First-principles data

H adsorbed on clean InP(110), coverage 10.9 nm⁻², reaction 1/2 H2(g) → H(surface), 1.47 nm² surface cell by r2SCAN+rVV10 (remark: this method missed its lab check on metals; a rebuilt layer, which a real surface needn't reach) => coverage-averaged reaction energy, 0 → this coverage -0.09 eV, mean differential reaction energy over the coverage step from 8.2 per nm² to this coverage 0.33 eV